Computed values

According to r2SCAN meta-GGA, LiBeBO3 (P1) has a theoretical minimum vertical gap between the valence and conduction bands of 7.47 eV.